Simulation summary

DFT (r2SCAN) predicts that the Σ29 (520)[001] symmetric tilt grain boundary in diamond-cubic Si (remark: from thin grains and few k-points, so it can be tenths of an eV off) has a calculated band gap of 1.01 eV.